When ZnGaBS4 (space group I-4) is calculated with HSEsol, the ΔH_f is -0.7 eV atom⁻¹.

We ran r²SCAN on La2Re7 (space group R-3m) and found that its ΔH_f is 0.2 eV atom⁻¹.